First-principles data

Task: estimate the HSE06 + transition-state theory with a kT/h prefactor result for a Si dangling-bond centre with three Si neighbours near the interface of SiO2 and Si0.75Ge0.25(001) strained to Si (0.8 Å into the Si0.75Ge0.25 from interface 2, total charge -1, reaction: Si-H + H in a bond of the channel → bare Si + H2) (remark: one path at one site in one model; the bonds that change differ from those named; the products have a lower arrangement; this method missed its lab check).
Answer: log10(k_reverse [s⁻¹]) at 125 °C, incl. ZPE 7.8 and log10(k_reverse [s⁻¹]) at 400 °C, incl. ZPE 10.1

Q: What does HISS + transition-state theory with a kT/h prefactor give for a Si dangling bond (backed by three Si, a model of the Pb1 centre) near the interface of SiO2 on Si(001) (0.6 Å into the Si from interface 2, total charge 0, reaction: Si-H + H2O → Si-OH + H2) (remark: one path at one site in one model; the products have a lower arrangement; not checked against measurements)?
A: The log10(k_reverse [s⁻¹]) at 125 °C, incl. ZPE is -7.8 and the log10(k_reverse [s⁻¹]) at 400 °C, incl. ZPE is 0.9.

Task: estimate the r2SCAN+rVV10 + transition-state theory with a kT/h prefactor result for near-interface regular Hf–O bond, a-HfO2 on a-InGaZn4O7 (0.9 Å into the amorphous HfO2 from interface 1, total charge 0, reaction: Hf-O + H2 → Hf-H + H-O) (remark: one path at one site in one model; not checked against measurements).
Answer: log10(k_reverse [s⁻¹]) at 125 °C, incl. ZPE 3.9 and log10(k_reverse [s⁻¹]) at 400 °C, incl. ZPE 7.8

Task: estimate the r2SCAN + transition-state theory with a kT/h prefactor result for a regular O atom near the interface of amorphous HfO2 on amorphous InGa3Zn2O8 (2.0 Å into the amorphous HfO2 from interface 1, total charge +1, reaction: O-H → H on another O, sought towards the channel's middle) (remark: one path at one site in one model; the products have a lower arrangement; not checked against measurements).
Answer: log10(k_reverse [s⁻¹]) at 125 °C, incl. ZPE 3.1 and log10(k_reverse [s⁻¹]) at 400 °C, incl. ZPE 7.3